Simulation summary

Compound	Space group	Theory	Mean atomic volume [A^3/atom]
Nb3Ag2S6	Cmc21	r2SCAN	19.5